DFT results

tetragonal (P42/nmc) HfO2 with Mg on 3.12% of the cation sites, compensating vacancies on 1.56% of the O sites and uncompensated vacancies on 3.12% of the O sites, stress-free, one quasi-random Hf31MgO61 cell / r²SCAN+rVV10 (remark: not checked against measurements; the tetragonal cell is distorted, and is tetragonal only on average; the cell is held, and may deform if free; the atoms moved further after the cell was relaxed, which leaves some stress) / mean optical permittivity 4.99
monoclinic (P21/c) HfO2 with Eu on 18.8% of the cation sites and compensating vacancies on 4.69% of the O sites, stress-free, one quasi-random Hf26Eu6O61 cell / r2SCAN (remark: not checked against measurements) / mean optical permittivity 4.41
monoclinic HfO₂, space group P21/c, doped with lithium (6.25% of cation sites) and containing 4.69% compensating oxygen vacancies, fully relaxed, single Hf₃₀Li₂O₆₁ SQS / r²SCAN+rVV10 (remark: not checked against measurements) / mean optical permittivity 4.40
polar orthorhombic (Pca21) HfO2 with Y on 3.12% of the cation sites and H on 1.56% of the anion sites, stress-free, one quasi-random Hf31YO63H cell / LDA (remark: not checked against measurements) / mean optical permittivity 5.14
tetragonal (P42/nmc) ZrO2 with La on 6.25% of the cation sites and Cl on 3.12% of the anion sites, stress-free, one quasi-random Zr30La2O62Cl2 cell / r2SCAN (remark: not checked against measurements; the tetragonal cell is distorted, and is tetragonal only on average) / mean optical permittivity 5.01
monoclinic Hf₀.₂₅Zr₀.₇₅O₂, space group P21/c, doped with gadolinium (6.25% of cation sites) and containing 1.56% compensating oxygen vacancies, fully relaxed, single Zr₂₃Hf₇Gd₂O₆₃ SQS / LDA (remark: not checked against measurements) / mean optical permittivity 5.13
polar Pca2₁ ZrO₂ with cation-site Sc and anion-site H fractions of 6.25% and 3.12% respectively, fully relaxed, single Zr₃₀Sc₂O₆₂H₂ SQS / HSE06 (remark: not checked against measurements) / mean optical permittivity 4.68
cation–anion co-doped tetragonal ZrO₂ (P42/nmc) with Al on 3.12% of cation sites and Cl on 1.56% of anion sites, fully relaxed, single Zr₃₁AlO₆₃Cl SQS / LDA (remark: not checked against measurements) / mean optical permittivity 5.54
monoclinic (P21/c) ZrO2 with Ca on 6.25% of the cation sites and Nb on 12.5% of the cation sites, stress-free, one quasi-random Zr26Nb4Ca2O64 cell / HSE06 (remark: not checked against measurements) / mean optical permittivity 4.58
Al,Y-codoped m-HfO₂ (P21/c), 3.12% Al and 3.12% Y per cation site, compensating V_O on 1.56% of O sites, fully relaxed, single Hf₃₀AlYO₆₃ SQS / HSE06 (remark: not checked against measurements) / mean optical permittivity 4.20
HfO₂, tetragonal, S.G. P42/nmc, cation sites 6.25% Si and 6.25% Sn, fully relaxed, single Hf₂₈Si₂Sn₂O₆₄ SQS / r²SCAN+rVV10 (remark: not checked against measurements; the tetragonal cell is distorted, and is tetragonal only on average) / mean optical permittivity 4.61
HfO₂, tetragonal, S.G. P42/nmc, cation sites 6.25% Ba and 12.5% Ta, fully relaxed, single Hf₂₆Ta₄Ba₂O₆₄ SQS / r²SCAN+rVV10 (remark: not checked against measurements; the tetragonal cell is distorted, and is tetragonal only on average) / mean optical permittivity 4.81
ZrO₂, tetragonal, S.G. P42/nmc, cation sites 6.25% Sc and 3.12% W, fully relaxed, single Zr₂₉Sc₂WO₆₄ SQS / HSE06 (remark: not checked against measurements; the cell is held, and may deform if free) / mean optical permittivity 4.71
monoclinic Hf₀.₇₅Zr₀.₂₅O₂, space group P21/c, doped with calcium (6.25% of cation sites) and containing 3.12% compensating oxygen vacancies, fully relaxed, single Hf₂₃Zr₇Ca₂O₆₂ SQS / HSE06 (remark: not checked against measurements) / mean optical permittivity 4.21
polar orthorhombic (Pca2_1) HfO₂, La on 3.12% of cation sites, Y on 3.12% of cation sites, compensating O vacancies on 1.56% of O sites, fully relaxed, single Hf₃₀LaYO₆₃ SQS / HSE06 (remark: not checked against measurements) / mean optical permittivity 4.38